Simulation summary

[LC-ωPBE] ordered LiIn0.5Ga0.5Se2 (#82), Pb dopant on a Ga site (Pb_Ga), 1 in 5 (remark: doubtful): calculated largest energy gap near the Fermi level = 4.952 eV
[GGA-PBEsol] C1 F2 Sc2, neutral vacant F site (Va_F) in a sheet, 35-atom cell (remark: doubtful): workfunction = 3.5 eV
[GGA-PBEsol] Ca3 Ga1 O1 (#221), Hg dopant on a Ga site (Hg_Ga), 1 in 7: average DOS within approximately ±0.4 eV of the Fermi level = 0.569 states/eV per atom
[PET-MAD-S 1.6 (machine-learned potential)] Bi1 P1 Ti2 (#194): volume = 19 Å3/atom
[PET-MAD-S 1.6 (machine-learned potential)] C1 Mo2 N3 Nb2 (#10): ΔHf = -0.7 eV per atom
[HSE] Ca2ZnSn (P4/mmm), neutral Sn-on-Zn antisite, 32-atom cell: average DOS within approximately ±0.4 eV of the Fermi level = 0.356 states/eV per atom
[N12] YZrBi (P4/nmm), (100) surface, 6.5 Å film: workfunction = 3.3 eV
[r2SCAN+rVV10] Al5 Ti4 (#139), neutral Ti antisite on the Al site (Ti_Al) (next to 8 Al and 4 Ti), 27-atom cell: average DOS within approximately ±0.4 eV of the Fermi level = 0.785 states/eV per atom
[r²SCAN] Ca2 Zn3 (#71), Al dopant on a Zn site (Al_Zn) (site 1 of 2), 8.33% Al: average DOS within approximately ±0.4 eV of the Fermi level = 0.479 states/eV per atom
[LDA] InAl2NP2 (Imm2), neutral In vacancy, 30-atom cell (remark: doubtful: the moment doesn't fit the electron count, so bands are partly filled on this k-mesh): total spin moment ms of the cell = 0.845 μ_B, largest local spin magnetic moment μ_spin = 0.166 μ_B
[GGA-PBEsol] F6 Fr1 Ru1 (#166): largest local spin magnetic moment μ_spin = 1.723 μ_B
[GGA-PBEsol] Mg2 Pt1 (#140), Al dopant on a Mg site (Al_Mg), 1 in 16: substitution energy = -0.2 eV
[r²SCAN] Ag1 Ga4 La2 Zn3 (#115): average DOS within approximately ±0.4 eV of the Fermi level = 0.342 states/eV per atom
[r²SCAN] SrMg2Zn2In2 (R-3m), (11-20) surface, 9.2 Å film: workfunction = 3.8 eV
[GGA-PBEsol] C4 Nb1 Ta2 Ti1 (#99), (110) surface, 11.0 Å film: average DOS within approximately ±0.2 eV of the Fermi level = 0.373 states/eV per atom
[vdW-DF3-opt1] Au4 Cu1 (#139), Pd dopant on an Au site (Pd_Au) (next to 8 Au and 4 Cu), 1 in 20 (remark: doubtful: the k-mesh, or the interpolation on it, may be too coarse): average DOS within approximately ±0.4 eV of the Fermi level = 0.271 states/eV per atom
[evGW0@r2SCAN] ordered Si0.25Ge0.75S (#5): calculated bandgap = 1.1 eV
[HISS] Al2 Ga1 N3 (#119), (100) surface, 6.3 Å film (remark: doubtful: it includes the strain energy of another functional's geometry): surface energy = 2.4 J/m^2
[r²SCAN] Mg3 Sc4 (#69): ρ_calc = 2.518 g/cm³, mean nearest-neighbour distance = 3.199 angstrom, mean bond length at the Sc site for 12-fold coordination = 3.244 angstrom
[r²SCAN] WIr, (110) film, about 8 Å thick ({100} on the underlying cubic axes), with Co for the outermost Ir: average DOS within approximately ±0.2 eV of the Fermi level = 0.753 states/eV per atom, spin polarization around the Fermi energy = -20.88 %, largest local spin magnetic moment μ_spin = 1.762 μ_B
[GGA-PBEsol] BaTiAs2O8 (P-3), Sn substituting for As, 1 in 6: total spin moment ms of the cell = 1 μ_B, largest local spin magnetic moment μ_spin = 0.533 μ_B
[WC] Ba2 S1 Se3 Si1 (#11) (remark: doubtful: it includes the strain energy of another functional's geometry): ΔHf = -1.5 eV per atom
[GFN1-xTB (tight binding)] N3 Si1 Ti4 (#194): C44 = 72.01 GPa, polycrystalline Poisson's ratio ν (Hill average) = 0.320
[r2SCAN+D3(BJ)] Au2 Br1 Cs3 (#123), (110) surface, 8.9 Å film: calculated lowest direct bandgap = 2.575 eV
[HSE06+D3] Mg1 O6 Sn3 Zn2 (#25): calculated largest energy gap near the Fermi level = 1.199 eV, calculated HOMO-LUMO energy gap ΔEHL = 1.199 eV
[PET-OMat-S (machine-learned potential)] Fe1 Hf6 Ni1 (#139), (100) surface, 4.5 Å film: surface energy = 1.4 J/m^2
[rMS-RPBEl] ordered FeGa0.5Al0.5 (#221), neutral Fe antisite on the Ga site (Fe_Ga) (site 2 of 2), 32-atom cell: average DOS within approximately ±0.4 eV of the Fermi level = 0.802 states/eV per atom, spin polarization around the Fermi energy = -44.48 %, total spin moment ms of the cell = 33.07 μ_B, largest local spin magnetic moment μ_spin = 2.749 μ_B
[MACE-MPA-0 (machine-learned potential)] N1 O5 Y8 (#21): compression modulus = 110 GPa
[rVV10] Nb3 Se8 W1 (#8), free-standing 2D crystal, 1 layer: ΔHf = -0.6 eV per atom
[PBEsol+SOC] CoNi2 (P-3m1), (0001) surface, 18.0 Å film: magnetic moment = 1.0 μB per atom
[r²SCAN] In1 Pd3 (#221), Co dopant on an In site (Co_In), 1 in 8 (remark: doubtful: a missing or small moment may come from starting with too little spin, or none): substitution energy = 3.1 eV
[optB88-vdW] Ru3 Si2 Ta1 (#123) (remark: doubtful: it includes the strain energy of another functional's geometry): ΔHf = -0.4 eV per atom